Calculated properties

1. AlCuPdRh (space group #216), +2% biaxial strain parallel to (111): r²SCAN (remark: without LO-TO splitting) highest phonon wavenumber at q = 0 (without LO–TO splitting) 302 cm-1